Simulation summary

Task: estimate the DFT-PBE result for rhombohedral RuNi (space group No. 166) ((0001)-plane biaxial strain: +2%).
Answer: out-of-plane strain normal to (0001) -1.181 %

Q: What does DFT-PBEsol give for CoNiO3 (space group R-3) (-4.5% biaxial strain in the (0001) plane)?
A: The out-of-plane strain normal to (0001) is 4.966 %.

Task: estimate the DFT-PBEsol result for Zn6SeS2Te3 (space group P31m) (+0.8% biaxial strain in the (0001) plane).
Answer: out-of-plane strain normal to (0001) -0.459 %

Q: What does DFT-PBEsol give for rhombohedral NiFe (space group No. 166) ((0001)-plane biaxial strain: +1.5%)?
A: The out-of-plane strain normal to (0001) is -0.757 %.

Q: What does DFT-PBEsol give for rhombohedral InAl3O6 (space group No. 155) ((0001)-plane biaxial strain: +2%)?
A: The out-of-plane strain normal to (0001) is -1.206 %.

Task: estimate the rev-vdW-DF2 result for trigonal GST225 ((0001)-plane biaxial strain: -2%).
Answer: out-of-plane strain normal to (0001) 2.021 %

Task: estimate the DFT-PBE result for rhombohedral Mg2TiGeO6 (space group No. 146) ((0001)-plane biaxial strain: -0.8%).
Answer: out-of-plane strain normal to (0001) 0.501 %

Task: estimate the DFT-PBEsol result for rhombohedral Ag2Cu2Al (space group No. 160) ((0001)-plane biaxial strain: +1.6%).
Answer: out-of-plane strain normal to (0001) -1.282 %

Task: estimate the DFT-PBEsol result for MgZnSn2O6 (space group R3) (-2.4% biaxial strain in the (0001) plane).
Answer: out-of-plane strain normal to (0001) 2.097 %

Task: estimate the DFT-PBE result for rhombohedral SnSi7C8 (space group No. 160) ((0001)-plane biaxial strain: +1%).
Answer: out-of-plane strain normal to (0001) -0.214 %

Task: estimate the rev-vdW-DF2 result for trigonal PbSi4C4Sn (space group No. 156) ((0001)-plane biaxial strain: +1.6%).
Answer: out-of-plane strain normal to (0001) -0.217 %

Q: What does DFT-PBE give for rhombohedral barium metatitanate ((0001)-plane biaxial strain: +2%)?
A: The out-of-plane strain normal to (0001) is -0.409 %.

Q: What does DFT-PBEsol give for trigonal SnGe2Se3 (space group No. 164) ((0001)-plane biaxial strain: +1%)?
A: The out-of-plane strain normal to (0001) is -0.917 %.

Task: estimate the DFT-PBE result for rhombohedral Si7C3Ge4 (space group No. 160) ((0001)-plane biaxial strain: -1%).
Answer: out-of-plane strain normal to (0001) 0.619 %

Task: estimate the DFT-r2SCAN result for 51R-carborundum ((0001)-plane biaxial strain: +0.5%).
Answer: out-of-plane strain normal to (0001) -0.083 %

Task: estimate the PBE+D3(BJ) result for trigonal zirconium(IV) telluride (ZrTe2) (space group No. 164) ((0001)-plane biaxial strain: +1%).
Answer: out-of-plane strain normal to (0001) -0.426 %

Task: estimate the DFT-r2SCAN result for trigonal WSi3C4 (space group No. 156) ((0001)-plane biaxial strain: +2.25%).
Answer: out-of-plane strain normal to (0001) -0.839 %

Task: estimate the DFT-PBEsol result for rhombohedral iron palladium (FePd) (space group No. 166) ((0001)-plane biaxial strain: -1%).
Answer: out-of-plane strain normal to (0001) 0.699 %

Q: What does DFT (LDA) give for rhombohedral Ti4HfCN4 (space group No. 160) ((0001)-plane biaxial strain: -1.5%)?
A: The out-of-plane strain normal to (0001) is 1.113 %.

Task: estimate the DFT-PBEsol result for ErSi2 (space group P6/mmm) (-2% biaxial strain in the (0001) plane).
Answer: out-of-plane strain normal to (0001) 2.369 %

Task: estimate the DFT-PBEsol result for rhombohedral In2CS (space group No. 160) ((0001)-plane biaxial strain: -2%).
Answer: out-of-plane strain normal to (0001) 1.067 %

Q: What does PBE+D3(BJ) give for trigonal InGa3TeSe3 (space group No. 156) ((0001)-plane biaxial strain: +1%)?
A: The out-of-plane strain normal to (0001) is -0.710 %.

Q: What does DFT-PBEsol give for hexagonal zirconium(III) nitride (ZrN) (space group No. 194) ((0001)-plane biaxial strain: -1.5%)?
A: The out-of-plane strain normal to (0001) is 0.796 %.

Q: What does r²SCAN+D3(BJ) give for trigonal Mo4SSe7 (space group No. 156) ((0001)-plane biaxial strain: -2%)?
A: The out-of-plane strain normal to (0001) is 0.913 %.